Simulation summary

Compound, System, Functional, Remark, Result
(101) face of α-cristobalite (SiO₂) bearing 4.9 single silanols (≡Si–OH) per square nanometre, "reaction O-ZrI3* + H2O → O-ZrI2(OH)* + HI (co-reactant's ligand exchange; following O-H* + ZrI4 → O-ZrI3* + HI; the grafted Zr is bonded to one O and one OH of the surface), simulation cell of area 1.63 nm²", r2SCAN+rVV10, charges from the smooth valence density, Bader partial charge q of the Zr reaction center in the transition state 2.42 e; Bader partial charge q of the I reaction center in the transition state -0.39 e
surface reaction hfac(ads) + NH₃(ads) → Hhfac(ads) + NH₂(ads) on Ir(100), "Hhfac: hexafluoroacetylacetone (enol), hfac: hexafluoroacetylacetonate", harmonic transition-state theory on optB88-vdW//rev-vdW-DF2, the same calculation in rev-vdW-DF2 missed its lab check on barriers, "log10 of the reverse rate coefficient in s⁻¹ per surface site at 300 °C, for unit coverages of the reacting species 4.5"
Si₃H₈ on Si-terminated NbSi₂(10-12) with a preadsorbed CH₃ density of 7.8 × 10¹⁴ cm⁻², A = 1.53 nm², RPBE//rev-vdW-DF2, the same calculation in rev-vdW-DF2 missed its lab check on clean surfaces; the surface itself rearranges; it may split as it lands; may include a further rebuilding of the surface, energy of adsorption (negative = exothermic) 0.16 eV
amorphous In-Ga mixed oxide with a molar In-to-Ga ratio of 1:2, "Ga atom (bonded to 4 O; 3.84 Å from the defect) at an O vacancy (charge +2; the missing O was bonded to 1 In and 2 Ga; nearest metals Ga at 1.7 Å, Ga at 2.0 Å, In at 2.5 Å, Ga at 3.0 Å and Ga at 3.0 Å)", r2SCAN, "not checked against measurements; a learned potential made the glass; without the cell's charged background, about 0.2 eV higher per unit of positive charge; with the core hole its sign may differ", "ΔE_B(Ga 1s, initial state) with respect to the pristine-film Ga average 0.20 eV; Ga 1s BE shift (initial state only, same atom, defective minus pristine) 0.06 eV"
ALD surface step Mo(CH₂CHCHCH₂)₃* + O* → Mo(CH₂CHCHCH₂)₂(CH₂CHCCH₂)* + OH* on Mo(110) with 9.1 nm⁻² of preadsorbed O, A = 1.75 nm², RPBE//rev-vdW-DF2, -, transition-state energy relative to the separately adsorbed reactants 0.92 eV
the reaction Si2H6* → 2 SiH3* on Si-terminated Mo3Si(110) precovered with 3.7 N(CH3)2 per nm², 1.35 nm² cell, harmonic transition-state theory on RPBE//rev-vdW-DF2, "the layer rearranges into a higher form than its reference, and a lower one may exist; the search may have missed a lower arrangement of the layer", "log10 of the reverse rate coefficient in s⁻¹ per surface site at 300 °C, for unit coverages of the reacting species 13.1; base-10 logarithm of the reaction probability per incident gas molecule at 300 °C, if not blocked by the layer -8.5"
amorphous In-Ga mixed oxide with a molar In-to-Ga ratio of 3:1, "O atom (bonded to 2 In and 1 Ga at 1.82 to 2.13 Å), no defects, quench #7", HSE06 on r2SCAN geometries, such values missed their lab check; a learned potential made the glass, NQCC C_Q for ¹⁷O 5.62 MHz
amorphous In-Zn mixed oxide with a molar In-to-Zn ratio of 1:5, "O atom (bonded to 2 In and 1 Zn; 3.63 Å from the defect) at an O vacancy holding one H (charge +1; as H on metal; the missing O was bonded to 1 In and 3 Zn; nearest metals Zn at 2.0 Å, Zn at 2.2 Å, In at 2.6 Å, Zn at 2.7 Å and Zn at 3.2 Å)", LAK on r2SCAN geometries, such values missed their lab check; a learned potential made the glass, NQCC C_Q for ¹⁷O 5.34 MHz